Computed values

| Crystal | Symmetry | System | Theory | Remark | Result |
|---|---|---|---|---|---|
| Cr<sub>2</sub>Co<sub>3</sub>Ir<sub>3</sub> | Fmmm | - | GGA-PBEsol | doubtful | density of states within about 0.2 eV of the Fermi level 0.984 states/eV per atom; spin polarisation near the Fermi level 25.39 %; largest spin moment on one atom 1.463 μB |
| Hg2ZnSb2 | P3m1 | - | GGA-PBEsol | - | density of states within about 0.2 eV of the Fermi level 0.395 states/eV per atom |
| NbMoCo<sub>6</sub> | P-6m2 | - | GGA-PBEsol | - | density of states within about 0.2 eV of the Fermi level 0.987 states/eV per atom |
| La5P4Sb | C2/m | +1% biaxial strain in the (001) plane | GGA-PBEsol | doubtful: the average over energy may be far from the value at the Fermi level itself, and can even change the other way | density of states within about 0.2 eV of the Fermi level 0.163 states/eV per atom |
| YSc<sub>2</sub>P<sub>3</sub> | I4/mmm | - | HSE | - | density of states within about 0.2 eV of the Fermi level 0.064 states/eV per atom |
| Ti<sub>2</sub>CuAl | Pmmm | +1.5% biaxial strain in the (001) plane | optB88-vdW | - | density of states within about 0.2 eV of the Fermi level 0.862 states/eV per atom; energy relative to the unstrained cell 4.629 meV/atom; mean in-plane stress, positive in tension 3.231 GPa |
| W<sub>4</sub>Mo<sub>3</sub> | R-3m | +1.2% biaxial strain in the (0001) plane | r²SCAN | - | density of states within about 0.2 eV of the Fermi level 0.462 states/eV per atom; energy relative to the unstrained cell 6.851 meV/atom; mean in-plane stress, positive in tension 5.774 GPa |
| LaAgIn<sub>2</sub>Al | I-4m2 | - | BEEF-vdW | - | density of states within about 0.2 eV of the Fermi level 0.303 states/eV per atom |
| Pb<sub>3</sub>CdBi | P2<sub>1</sub>/m | on the lattice of In3CdBi | AM05 | - | density of states within about 0.2 eV of the Fermi level 0.486 states/eV per atom |
| PbAs | P-3m1 | - | r²SCAN | - | density of states within about 0.2 eV of the Fermi level 0.273 states/eV per atom; mean Fermi velocity 6.777 10⁵ m/s |
| PbNiO<sub>3</sub> | Pm-3m | - | HSE | - | density of states within about 0.2 eV of the Fermi level 0.506 states/eV per atom |
| Ba<sub>2</sub>IrZnS<sub>6</sub> | Fm-3m | - | PBEsol+SOC | - | density of states within about 0.2 eV of the Fermi level 1.103 states/eV per atom |